First-principles data

HfVSiGe [Pmm2], (001) plane strained biaxially by +2.4% by PET-MAD-S 1.6 (machine-learned potential) (remark: doubtful: it relaxed to a cell whose proportions differ from the given one's by over 8%) → ΔE vs. the undeformed cell 4.815 meV atom⁻¹, mean biaxial stress (tension positive) 2.296 GPa
BiSb₅Te₉ [Cm], (001) plane strained biaxially by -2.4% by PBE+D3(BJ) → ΔE vs. the undeformed cell 8.218 meV atom⁻¹, mean biaxial stress (tension positive) -1.730 GPa
Ti₃Cr₃S [Cm], (010) plane strained biaxially by +2.4% by PET-MAD-S 1.6 (machine-learned potential) → ΔE vs. the undeformed cell 10.42 meV atom⁻¹, mean biaxial stress (tension positive) 4.861 GPa
Hf3SnSe2S6, sheet, +0.75% biaxial strain in its plane by DFT (PBEsol) → ΔE vs. the undeformed cell 1.174 meV atom⁻¹, mean in-plane 2D stress (positive = tensile) 0.651 N/m
gamma′-Fe4C [Pm-3m], +3% biaxial strain in the (001) plane by WC (remark: doubtful: it includes the strain energy of another functional's geometry) → ΔE vs. the undeformed cell 35.14 meV atom⁻¹
h-BN [P63/mmc], -2.4% uniaxial strain along [1-100], other dimensions held by DFT-LDA → ΔE vs. the undeformed cell 14.77 meV atom⁻¹, σ (uniaxial, tension positive) -22.86 GPa
orthorhombic zinc monoarsenide, +1.2% uniaxial strain parallel to [010] by DFT (PBE) → ΔE vs. the undeformed cell 0.802 meV atom⁻¹, σ (uniaxial, tension positive) 1.216 GPa
Cs2TiCl6 [Fm-3m], +1.5% shear strain between [110] and [001] by PET-OMat-S+D3(BJ) (machine-learned potential) → ΔE vs. the undeformed cell 0.147 meV atom⁻¹, shear stress σs 0.105 GPa
t-lanthanum niobate, (001) plane strained biaxially by +1% by r2SCAN meta-GGA → ΔE vs. the undeformed cell 2.169 meV atom⁻¹, mean biaxial stress (tension positive) 2.411 GPa
Ga₂AlP₃ [P3m1], +1% uniaxial strain parallel to [0001] by GFN1-xTB (tight binding) → ΔE vs. the undeformed cell 0.807 meV atom⁻¹, σ (uniaxial, tension positive) 1.178 GPa
MgGeN₂ (magnesium germanium nitride) [P3m1], (0001) plane strained biaxially by -1.5% by MACE-MPA-0+D3(BJ) (machine-learned potential) → ΔE vs. the undeformed cell 4.949 meV atom⁻¹, mean biaxial stress (tension positive) -4.407 GPa
AuHgPbP₂ [Cm], -2.4% uniaxial strain parallel to [001] by PET-OMat-S (machine-learned potential) → ΔE vs. the undeformed cell 1.329 meV atom⁻¹, σ (uniaxial, tension positive) -0.735 GPa
HfMo3N4 [P-3m1], +4.5% shear strain between [1-100] and [0001] by PET-MAD-S 1.6 (machine-learned potential) → ΔE vs. the undeformed cell 15.55 meV atom⁻¹, shear stress σs 10.68 GPa
rhombohedral germanium telluride, +1% uniaxial strain parallel to [11-20] by PET-MAD-S 1.6 (machine-learned potential) → ΔE vs. the undeformed cell 0.531 meV atom⁻¹, σ (uniaxial, tension positive) 0.601 GPa
AuCuSn₂ [P-3m1], +1.5% uniaxial strain parallel to [1-100] by PET-OMAD-S (machine-learned potential) → ΔE vs. the undeformed cell 0.837 meV atom⁻¹, σ (uniaxial, tension positive) 0.889 GPa
Al₂O₃ (alumina) [Pna2₁], (010) plane strained biaxially by -1.2% by PET-OMat-S (machine-learned potential) → ΔE vs. the undeformed cell 3.132 meV atom⁻¹, mean biaxial stress (tension positive) -4.614 GPa
NaGdSSe [R3m], -1.5% biaxial strain in the (0001) plane by MACE-MPA-0 (machine-learned potential) → ΔE vs. the undeformed cell 3.400 meV atom⁻¹, mean biaxial stress (tension positive) -1.472 GPa
BaSrBi [I4/mmm], (001) plane strained biaxially by -1% by SevenNet-0 (machine-learned potential) → ΔE vs. the undeformed cell 0.631 meV atom⁻¹, mean biaxial stress (tension positive) -0.236 GPa
KLiNb2O6 [R3m], +1.6% biaxial strain in the (0001) plane, other dimensions held by SCAN → ΔE vs. the undeformed cell 3.310 meV atom⁻¹, mean biaxial stress (tension positive) 2.283 GPa
TiSnS₄ [I-4], +3% uniaxial strain parallel to [001] by DFT (PBEsol) → ΔE vs. the undeformed cell 1.527 meV atom⁻¹, σ (uniaxial, tension positive) 0.633 GPa
Ag₃In₂Sn [P4/mmm], +1.5% uniaxial strain parallel to [100] by r2SCAN meta-GGA (remark: doubtful) → ΔE vs. the undeformed cell 0.350 meV atom⁻¹
Fe₂NiB [I-4], (001) plane strained biaxially by +1.5% by DFT (PBEsol) (remark: doubtful) → ΔE vs. the undeformed cell 5.661 meV atom⁻¹
CuAu-ordered InGaSb₂, +2.4% strain along [100], no Poisson relaxation by MACE-MPA-0 (machine-learned potential) → ΔE vs. the undeformed cell 4.464 meV atom⁻¹, σ (uniaxial, tension positive) 1.778 GPa
NaBiTe₂ [I4₁/amd], applied [110]–[001] shear of +2.25% by r2SCAN meta-GGA (remark: doubtful: the cells may differ in a second way, such as a distortion that only some of them made, so their differences needn't come from the stated change) → ΔE vs. the undeformed cell -5.071 meV atom⁻¹, shear stress σs 0.076 GPa
orthorhombic lithium thioindate, applied [100]–[010] shear of +2.25% by MACE-MPA-0 (machine-learned potential) → ΔE vs. the undeformed cell 0.707 meV atom⁻¹, shear stress σs 0.428 GPa
gamma-Si3N4 [Fd-3m], +1.5% biaxial strain in the (001) plane by DFT (PBEsol) → ΔE vs. the undeformed cell 6.601 meV atom⁻¹, mean biaxial stress (tension positive) 8.277 GPa
phi-AgIn₂ [I4/mcm], (100) plane strained biaxially by +1.2% by DFT (PBEsol) (remark: doubtful) → ΔE vs. the undeformed cell 1.620 meV atom⁻¹
α-quartz silica [P3₂21], (0001) plane strained biaxially by +1.2% by Tersoff (force field) → ΔE vs. the undeformed cell 1.274 meV atom⁻¹, mean biaxial stress (tension positive) 1.234 GPa
orthorhombic manganese phosphide, -1.5% uniaxial strain parallel to [010] by PET-OMat-S (machine-learned potential) → ΔE vs. the undeformed cell 1.450 meV atom⁻¹, σ (uniaxial, tension positive) -2.406 GPa
Pb₂TeS [R-3m], (0001) plane strained biaxially by -1.5% by r2SCAN meta-GGA → ΔE vs. the undeformed cell 3.221 meV atom⁻¹, mean biaxial stress (tension positive) -1.131 GPa
K2TaNbO6 [P4mm], -1% biaxial strain in the (001) plane by vdW-DF-C09 → ΔE vs. the undeformed cell 3.640 meV atom⁻¹, mean biaxial stress (tension positive) -4.563 GPa
BiSbTe₃ [R3m], applied [11-20]–[1-100] shear of +2.25% by DFT-LDA → ΔE vs. the undeformed cell 1.647 meV atom⁻¹, shear stress σs 0.731 GPa